Computed values

Within optB88-vdW//rev-vdW-DF2, the reaction Ru(cymene)(chd)* → Ru(cyclo[C(CH(CH3)2)CHCHC(CH2)CHCH])(chd)* + H* on Ru(0001) precovered with 10.1 H per nm² (1.59 nm² cell, chd: 1,3-cyclohexadiene, cymene: p-cymene) (remark: the same calculation in rev-vdW-DF2 missed its lab check on clean surfaces' barriers; the search may have missed a lower arrangement of the layer) is found to have a forward activation barrier from the adsorbed reactant of 0.44 eV and a transition-state destabilisation relative to the clean surface, both energies referenced to the gas (positive = less stable) of 0.38 eV.

the elementary step SiH$_{2}$I* + * → SiH$_{2}$* + I* on Mo(321) was studied in RPBE//rev-vdW-DF2 (remark: the saddle is mainly another motion than the bond's breaking), where its forward activation barrier from the adsorbed reactant equals 0.27 eV.